Calculated properties

With PBE+D3, we obtain for Sn2GeSi (P-4m2) (-1.5% biaxial strain in the (001) plane) an energy difference ΔE with respect to the unstrained lattice of 3.623 meV/atom and a mean biaxial stress (tension positive) of -1.391 GPa.
Calculations on SnGeO4 (P21/c) (+0.8% biaxial strain in the (001) plane) with rigid-ion Morse (force field) yield an energy difference ΔE with respect to the unstrained lattice of 2.141 meV/atom and a mean biaxial stress (tension positive) of 4.207 GPa.
Calculations on trigonal ordered Cd0.5Zn0.5S (P3m1, trigonal) (biaxially strained by +2.4% in the (0001) plane, cell otherwise fixed) with AM05 yield an energy difference ΔE with respect to the unstrained lattice of 9.511 meV/atom and a mean biaxial stress (tension positive) of 3.089 GPa.
With CHGNet 0.3.0 (machine-learned potential), we obtain for BN (F-43m) (+3% biaxial strain in the (111) plane, other dimensions held) an energy difference ΔE with respect to the unstrained lattice of 27.61 meV/atom and a mean biaxial stress (tension positive) of 23.74 GPa.
Calculations on WMoO6 (P4mm) (-1.5% biaxial strain in the (001) plane) with DFT (PBE) yield an energy difference ΔE with respect to the unstrained lattice of 7.466 meV/atom.
Calculations on monoclinic Hf2CoPtSi4 (Pm, monoclinic) (ε_biax = +3% in the (001) plane) with MACE-MPA-0 (machine-learned potential) (remark: doubtful: it relaxed to a cell whose proportions differ from the given one's by over 8%) yield an energy difference ΔE with respect to the unstrained lattice of 13.82 meV/atom and a mean biaxial stress (tension positive) of 4.396 GPa.
With PET-OMAD-S (machine-learned potential), we obtain for monoclinic CdIn2SnSb4 (Cm, monoclinic) (ε_biax = +1.5% in the (001) plane) an energy difference ΔE with respect to the unstrained lattice of 3.389 meV/atom and a mean biaxial stress (tension positive) of 1.009 GPa.
Calculations on orthorhombic ordered Ge0.75Si0.25 (Pmn2_1, orthorhombic) (+0.75% uniaxial strain parallel to [001]) with MACE-MPA-0 (machine-learned potential) yield an energy difference ΔE with respect to the unstrained lattice of 0.469 meV/atom and a uniaxial stress (tension positive) of 0.877 GPa.
Calculations on monoclinic Hf2GeSiO8 (Pm, monoclinic) (+4.5% shear, axes [001] and [010]) with DFT (PBEsol) yield an energy difference ΔE with respect to the unstrained lattice of 8.346 meV/atom and a τ_shear of 5.642 GPa.
Calculations on zinc-blende GeC (F-43m) (+3.6% uniaxial strain along [111]) with PBE+D3(BJ) yield an energy difference ΔE with respect to the unstrained lattice of 19.19 meV/atom and a uniaxial stress (tension positive) of 14.08 GPa.
With DFT (PBEsol), we obtain for trigonal ordered Cd0.5Hg0.5S (P3m1, trigonal) (ε_biax = +0.75% in the (0001) plane) an energy difference ΔE with respect to the unstrained lattice of 0.721 meV/atom and a mean biaxial stress (tension positive) of 0.717 GPa.
Calculations on tetragonal ordered Hf0.5Ti0.5O2 (P4/nbm, tetragonal) (ε_biax = -2.4% in the (001) plane) with SevenNet-0 (machine-learned potential) yield an energy difference ΔE with respect to the unstrained lattice of 16.19 meV/atom and a mean biaxial stress (tension positive) of -10.41 GPa.